Calculated properties

With r2SCAN+rVV10, we obtain for polar orthorhombic (Pca21) ZrO2 with Al on 6.25% of the cation sites and H on 3.12% of the anion sites (stress-free, one quasi-random Zr30Al2O62H2 cell) a mean Born effective charge of Al of 3.47 e, a mean Born effective charge of Zr of 5.31 e, a mean Born effective charge of O of -2.65 e and a mean Born effective charge of H of -0.89 e. With r2SCAN+rVV10, we obtain for ZrO2:Al (tetragonal P42/nmc, 12.5 cat.% Al, compensating V_O at 3.12% of O sites, dopants sequentially filling adjacent cation planes ⊥ polar-phase c axis) (relaxed lattice, Zr28Al4O62 simulation cell) (remark: the cell is held, and may deform if free) a mean Born effective charge of Al of 3.15 e, a mean Born effective charge of Zr of 5.32 e and a mean Born effective charge of O of -2.60 e.